Calculations on HF2⁻ attack on a Ge(OH)2F-OGe(OH)3 cluster representing GeO2 with Ge–O bond rupture in aqueous medium (extra explicit waters: 3, etchant: 1 M, mechanism: associative) with PBE0-D3(BJ)/SMD//B3LYP-D4 (remark: this method missed its lab check) yield a Gibbs energy barrier at 25 °C (largest rise from the reactants or any minimum reached first) of 39.1 kJ/mol and a log10 of the Eyring rate per bond in s⁻¹ (25 °C, 1 mol/L of etchant) of 5.9.
With ωB97M-V/C-PCM//B3LYP-D4, we obtain for the aqueous cleavage of the Si-O bond of Si(OH)2-O in the ring Si(OH)2O(Si(OH)2O)3 (a cluster model of SiO2) by HF (extra explicit waters: 3, etchant: 1 M, mechanism: associative) (remark: this method missed its lab check) a Gibbs energy barrier at 25 °C (largest rise from the reactants or any minimum reached first) of 63.4 kJ/mol and a log10 of the Eyring rate per bond in s⁻¹ (25 °C, 1 mol/L of etchant) of 1.7.
With LC-ωPBE-D3(BJ)/SMD//B3LYP-D4, we obtain for the aqueous cleavage of the Si-O bond of Si(OH)3-OSiH3 (a cluster model of SiO2) by HCl (3 further explicit waters, etchant at 1 mol/L, its parts already together, an alternative to the lowest path found, direct path with no adduct) (remark: this method missed its lab check) a Gibbs energy barrier at 25 °C (largest rise from the reactants or any minimum reached first) of 93.8 kJ/mol.
With ωB97M-V/C-PCM//B3LYP-D4, we obtain for the oxidation of the Si-Si bond in the silicon cluster model SiH(SiH3)2-SiH3 by H2SO5 in aqueous solution (1 mol dm⁻³ preassociated etchant, 3 further water molecules treated explicitly, oxidation in one elementary step) (remark: this method missed its lab check; probably too high, as this functional overestimates saddles with a long O-O bond) a Gibbs energy barrier at 25 °C (largest rise from the reactants or any minimum reached first) of 143.9 kJ/mol and a log10 of the Eyring rate per bond in s⁻¹ (25 °C, 1 mol/L of preassociated etchant) of -12.4.
Calculations on the aqueous cleavage of the Ge-Ge bond of Ge(GeH3)(OH)2-GeH3 (a cluster model of germanium) by HF with acetic acid (3 more waters included explicitly, 1 mol dm⁻³ etchant with its components already associated, proceeds associatively) with ωB97M-V/SMD//B3LYP-D4 (remark: this method missed its lab check; ωB97M-V's barriers for Ge and SiGe are far above those from measured etch rates) yield a Gibbs energy barrier at 25 °C (largest rise from the reactants or any minimum reached first) of 126.9 kJ/mol and a log10 of the Eyring rate per bond in s⁻¹ (25 °C, 1 mol/L of preassociated etchant) of -9.4.
Calculations on ethylenediamine-mediated aqueous Si–N bond hydrolysis in the Si(NH2)3-NHSiH3 cluster model of SiN_x (extra explicit waters: 3, etchant: 1 M, mechanism: associative, path: alternative to the lowest found) with PBE0-D3(BJ)/SMD//B3LYP-D4 (remark: this method missed its lab check; ωB97M-V's Si-N barriers are far below those from measured etch rates) yield a Gibbs energy barrier at 25 °C (largest rise from the reactants or any minimum reached first) of 58.1 kJ/mol.
Calculations on the aqueous cleavage of the Si-N bond of Si(NH2)(OH)2-NH2 (a cluster model of silicon nitride) by water (helped by H3PO4) (3 further explicit waters, etchant at 1 mol/L, associative path) with LC-ωPBE-D3(BJ)/SMD//B3LYP-D4 (remark: this method missed its lab check; ωB97M-V's Si-N barriers are far below those from measured etch rates) yield a Gibbs energy barrier at 25 °C (largest rise from the reactants or any minimum reached first) of 35.8 kJ/mol and a log10 of the Eyring rate per bond in s⁻¹ (25 °C, 1 mol/L of etchant) of 6.5.
With ωB97M-V/C-PCM//B3LYP-D4, we obtain for HF2⁻ attack in aqueous solution that breaks the Si–Si bond of SiH-Si at a (111)-type corner of a ten-atom silicon cage passivated with hydrogen (extra explicit waters: 3, etchant: 1 M, mechanism: associative) (remark: this method missed its lab check; a lower path may exist) a Gibbs energy barrier at 25 °C (largest rise from the reactants or any minimum reached first) of 118.5 kJ/mol and a log10 of the Eyring rate per bond in s⁻¹ (25 °C, 1 mol/L of etchant) of -8.0.
Calculations on the aqueous oxidation of the Si-B bond of Si(OH)3-BH3⁻ (a cluster model of boron-doped silicon) by peracetic acid (3 further explicit waters, etchant at 1 mol/L, one-step oxidation) with ωB97M-V/SMD//B3LYP-D4 (remark: this method missed its lab check) yield a Gibbs energy barrier at 25 °C (largest rise from the reactants or any minimum reached first) of 105.6 kJ/mol, a log10 of the Eyring rate per bond in s⁻¹ (25 °C, 1 mol/L of etchant) of -5.7 and a log10 of the second-order Eyring rate constant per bond in L mol⁻¹ s⁻¹ (25 °C, dilute limit) of -5.7.
Calculations on the attack of aqueous F⁻, accompanied by NH4⁺, that breaks the Si–Si bond of the Si cluster model Si(SiH3)2(OH)-SiH3 (3 more waters included explicitly, 1 mol dm⁻³ etchant with its components already associated, proceeds associatively) with r2SCAN-D4/SMD//B3LYP-D4 (remark: this method missed its lab check) yield a Gibbs energy barrier at 25 °C (largest rise from the reactants or any minimum reached first) of 69.9 kJ/mol and a log10 of the Eyring rate per bond in s⁻¹ (25 °C, 1 mol/L of preassociated etchant) of 0.5.
Calculations on the aqueous-phase oxidation of Ge(SiH3)(OH)2-SiH3 (a model cluster for SiGe) with Br2 at the Ge-Si bond (etchant conc. 1 M, single-step oxidation, 3 added explicit H₂O) with ωB97M-V/SMD//B3LYP-D4 (remark: this method missed its lab check; ωB97M-V's barriers for Ge and SiGe are far above those from measured etch rates) yield a Gibbs energy barrier at 25 °C (largest rise from the reactants or any minimum reached first) of 89.2 kJ/mol, a log10 of the Eyring rate per bond in s⁻¹ (25 °C, 1 mol/L of etchant) of -2.8 and a log10 of the second-order Eyring rate constant per bond in L mol⁻¹ s⁻¹ (25 °C, dilute limit) of -2.8.
Calculations on the aqueous cleavage of the Si-Si bond of Si(SiH3)(PH2)(OH)-SiH3 (a cluster model of silicon with phosphorus) by HF (extra explicit waters: 3, etchant: 1 M, mechanism: associative) with ωB97M-V/C-PCM//B3LYP-D4 (remark: this method missed its lab check) yield a Gibbs energy barrier at 25 °C (largest rise from the reactants or any minimum reached first) of 102.9 kJ/mol and a log10 of the Eyring rate per bond in s⁻¹ (25 °C, 1 mol/L of etchant) of -5.2.
Calculations on the aqueous cleavage of the Si-P bond of SiH2(OH)-PH2 (a cluster model of phosphorus-doped silicon) by HF2⁻ (extra explicit waters: 3, etchant: 1 M, mechanism: associative) with LC-ωPBE-D3(BJ)/SMD//B3LYP-D4 (remark: this method missed its lab check; rough, as its top isn't a saddle) yield a Gibbs energy barrier at 25 °C (largest rise from the reactants or any minimum reached first) of 48.0 kJ/mol and a log10 of the Eyring rate per bond in s⁻¹ (25 °C, 1 mol/L of etchant) of 4.4.
With ωB97M-V/C-PCM//B3LYP-D4, we obtain for the aqueous cleavage of the Si-N bond of SiF3-NHSiH3 (a cluster model of silicon nitride) by acetic acid (extra explicit waters: 3, etchant: 1 M, mechanism: associative) (remark: this method missed its lab check; ωB97M-V's Si-N barriers are far below those from measured etch rates) a Gibbs energy barrier at 25 °C (largest rise from the reactants or any minimum reached first, even off the path) of 52.3 kJ/mol and a log10 of the Eyring rate per bond in s⁻¹ (25 °C, 1 mol/L of etchant) of 3.6.
Calculations on neutral Si–N bond hydrolysis in Si(CH3)(OH)2–NHSiH3 (SiCN cluster model) in water (in pure water, 3 extra waters treated explicitly, associative pathway other than the most favorable one found) with ωB97M-V/SMD//B3LYP-D4 (remark: this method missed its lab check; ωB97M-V's Si-N barriers are far below those from measured etch rates) yield a Gibbs energy barrier at 25 °C (largest rise from the reactants or any minimum reached first) of 103.7 kJ/mol.
With ωB97M-V/SMD//B3LYP-D4, we obtain for the aqueous cleavage of the Si-N bond of Si(NH2)3-NHSiH3 (a cluster model of silicon nitride) by H2O2 (keeping its O-O bond) (extra explicit waters: 3, etchant: 1 M, mechanism: associative, path: alternative to the lowest found) (remark: this method missed its lab check; ωB97M-V's Si-N barriers are far below those from measured etch rates) a Gibbs energy barrier at 25 °C (largest rise from the reactants or any minimum reached first) of 54.5 kJ/mol.
Calculations on the aqueous cleavage of the Si-Si bond of Si(NH2)3-SiH3 (a cluster model of silicon-rich nitride) by HF (extra explicit waters: 3, etchant: 1 M, mechanism: associative, path: alternative to the lowest found) with LC-ωPBE-D3(BJ)/SMD//B3LYP-D4 (remark: this method missed its lab check) yield a Gibbs energy barrier at 25 °C (largest rise from the reactants or any minimum reached first) of 69.8 kJ/mol.
Calculations on the aqueous cleavage of the Si-C bond of Si(OH)3-CH2OH (a cluster model of a low-k film, as made or after a plasma) by water (in pure water, 3 extra waters treated explicitly, associative pathway other than the most favorable one found) with LC-ωPBE-D3(BJ)/SMD//B3LYP-D4 (remark: this method missed its lab check) yield a Gibbs energy barrier at 25 °C (largest rise from the reactants or any minimum reached first) of 183.0 kJ/mol.
Calculations on the breaking of the boron–oxygen bond of B(OH)2–OSi(OH)3, a molecular model of borosilicate glass, by solvent water with the aid of H3PO4 (extra explicit waters: 3, etchant: 1 M, mechanism: associative) with ωB97M-V/C-PCM//B3LYP-D4 (remark: this method missed its lab check) yield a Gibbs energy barrier at 25 °C (largest rise from the reactants or any minimum reached first) of 54.5 kJ/mol and a log10 of the Eyring rate per bond in s⁻¹ (25 °C, 1 mol/L of etchant) of 3.2.
With r2SCAN-D4/SMD//B3LYP-D4, we obtain for the aqueous oxidation of the In-N bond of InCl2(H2O)-NH2 (a cluster model of InN) by H2O2 (3 further explicit waters, etchant at 1 mol/L, multistep oxidation) (remark: this method missed its lab check; the metal has fewer neighbors than in many solids, so may react far more easily than its film; the metal may hold too few waters; ωB97M-V's barriers on metals are below measured ones) a Gibbs energy barrier at 25 °C (largest rise from the reactants or any minimum reached first) of 101.0 kJ/mol and a log10 of the Eyring rate per bond in s⁻¹ (25 °C, 1 mol/L of etchant) of -4.9.
Calculations on aqueous-phase H3PO4 attack cleaving the Zr–N linkage of the Zr(OH)3-NH2 cluster representing an oxidized zirconium nitride surface (extra explicit waters: 3, etchant: 1 M, path: new group binds to the metal first) with ωB97M-V/SMD//B3LYP-D4 (remark: this method missed its lab check; the metal has fewer neighbors than in many solids, so may react far more easily than its film; the metal may hold too few waters; ωB97M-V's barriers on metals are below measured ones) yield a Gibbs energy barrier at 25 °C (largest rise from the reactants or any minimum reached first) of 47.2 kJ/mol and a log10 of the Eyring rate per bond in s⁻¹ (25 °C, 1 mol/L of etchant) of 4.5.
With PBE0-D3(BJ)/SMD//B3LYP-D4, we obtain for aqueous-phase Si–H bond breaking induced by F⁻ in the SiH(SiH3)2–H cluster representing Si (1 further explicit water, etchant at 1 mol/L, associative path) (remark: this method missed its lab check; with so few waters the separated reactants lie too high, so the etchant seems too reactive) a Gibbs energy barrier at 25 °C (largest rise from the reactants or any minimum reached first) of 78.4 kJ/mol and a log10 of the Eyring rate per bond in s⁻¹ (25 °C, 1 mol/L of etchant) of -0.9.
With ωB97M-V/SMD//B3LYP-D4, we obtain for the breaking of the silicon–oxygen bond of Si(OH)2F-OSiH3, a cluster mimicking SiO2, by the F⁻ anion with the NH4⁺ cation in water (3 more waters included explicitly, 1 mol dm⁻³ etchant with its components already associated, proceeds associatively) (remark: this method missed its lab check) a Gibbs energy barrier at 25 °C (largest rise from the reactants or any minimum reached first) of 62.7 kJ/mol and a log10 of the Eyring rate per bond in s⁻¹ (25 °C, 1 mol/L of preassociated etchant) of 1.8.
Calculations on Si–N bond cleavage by aqueous HF2⁻ in the silicon nitride cluster model Si(NH2)(OH)2-NHSiH3 (extra explicit waters: 3, etchant: 1 M, mechanism: associative) with ωB97M-V/SMD//B3LYP-D4 (remark: this method missed its lab check; probably overstates the barrier, as another protonated group would leave first; ωB97M-V's Si-N barriers are far below those from measured etch rates) yield a Gibbs energy barrier at 25 °C (largest rise from the reactants or any minimum reached first) of 61.5 kJ/mol, a log10 of the Eyring rate per bond in s⁻¹ (25 °C, 1 mol/L of etchant) of 2.0 and a log10 of the second-order Eyring rate constant per bond in L mol⁻¹ s⁻¹ (25 °C, dilute limit) of 7.8.
Calculations on the aqueous cleavage of the Si-O bond of SiH-O at a corner of the cage Si4O6, whose other corners bear H (a cluster model of hydrogen silsesquioxane) by water (model with 3 extra explicit waters, reacting associatively in pure water) with ωB97M-V/SMD//B3LYP-D4 (remark: this method missed its lab check) yield a Gibbs energy barrier at 25 °C (largest rise from the reactants or any minimum reached first) of 52.9 kJ/mol and a log10 of the Eyring rate per bond in s⁻¹ (25 °C, in pure water) of 3.5.
With LC-ωPBE-D3(BJ)/SMD//B3LYP-D4, we obtain for HF/AcOH-induced Si–O scission in SiF3-OSiH3 (a cluster mimicking SiO2) in aqueous medium (associative mechanism, not the lowest pathway located, 3 additional explicit waters, preformed etchant complex at 1 mol/L) (remark: this method missed its lab check) a Gibbs energy barrier at 25 °C (largest rise from the reactants or any minimum reached first) of 32.2 kJ/mol.
With ωB97M-V/SMD//B3LYP-D4, we obtain for the aqueous cleavage of the Sn-O bond of Sn(OH)3-OSn(OH)2CH3 (a cluster model of a tin-oxo resist) by HF2⁻ (alternative path (not the lowest found) with the incoming ligand adding to the metal first, 3 extra explicit waters, 1 M etchant) (remark: this method missed its lab check; the metal has fewer neighbors than in many solids, so may react far more easily than its film; the metal may hold too few waters; ωB97M-V's barriers on metals are below measured ones; forms with a further bridge, which can be much lower, were left out) a Gibbs energy barrier at 25 °C (largest rise from the reactants or any minimum reached first) of 53.1 kJ/mol.
Calculations on water attack on the SiN_x model cluster Si(OH)3-NH2 in the aqueous phase with rupture of the Si–N bond (1 further explicit water, in pure water, associative path) with LC-ωPBE-D3(BJ)/SMD//B3LYP-D4 (remark: this method missed its lab check; ωB97M-V's Si-N barriers are far below those from measured etch rates) yield a Gibbs energy barrier at 25 °C (largest rise from the reactants or any minimum reached first) of 64.4 kJ/mol and a log10 of the Eyring rate per bond in s⁻¹ (25 °C, in pure water) of 1.5.
With LC-ωPBE-D3(BJ)/SMD//B3LYP-D4, we obtain for the rupture of the Ge–H bond in Ge(GeH3)3-H (a cluster representing germanium) on reaction with HF2⁻ in aqueous medium (adduct-free direct pathway, 1 M etchant, 3 added explicit waters) (remark: this method missed its lab check; ωB97M-V's barriers for Ge and SiGe are far above those from measured etch rates) a Gibbs energy barrier at 25 °C (largest rise from the reactants or any minimum reached first) of 143.2 kJ/mol and a log10 of the Eyring rate per bond in s⁻¹ (25 °C, 1 mol/L of etchant) of -12.3.
Calculations on the aqueous cleavage of the Sn-O bond of Sn(OH)3-OGa(OH)2(H2O) (a cluster model of an oxide of In, Ga, Zn or Sn, such as IGZO or ITO) by H2O2 (keeping its O-O bond) (extra explicit waters: 3, etchant: 1 M, path: new group binds to the metal first) with ωB97M-V/C-PCM//B3LYP-D4 (remark: this method missed its lab check; the metal has fewer neighbors than in many solids, so may react far more easily than its film; the metal may hold too few waters; ωB97M-V's barriers on metals are below measured ones; forms with a further bridge, which can be much lower, were left out) yield a Gibbs energy barrier at 25 °C (largest rise from the reactants or any minimum reached first) of 66.4 kJ/mol and a log10 of the Eyring rate per bond in s⁻¹ (25 °C, 1 mol/L of etchant) of 1.2.
Calculations on the aqueous oxidation of the Si-Si bond of SiH2(OH)-SiH2OH (a cluster model of silicon) by peracetic acid (3 further explicit waters, etchant at 1 mol/L, an alternative to the lowest path found, one-step oxidation) with ωB97M-V/SMD//B3LYP-D4 (remark: this method missed its lab check) yield a Gibbs energy barrier at 25 °C (largest rise from the reactants or any minimum reached first) of 76.0 kJ/mol.
With ωB97M-V/C-PCM//B3LYP-D4, we obtain for HF2⁻ attack on a Si(OSiH3)2F-OSiH3 cluster representing SiO2 with Si–O bond rupture in aqueous medium (extra explicit waters: 3, etchant: 1 M, mechanism: associative, path: alternative to the lowest found) (remark: this method missed its lab check) a Gibbs energy barrier at 25 °C (largest rise from the reactants or any minimum reached first) of 60.2 kJ/mol.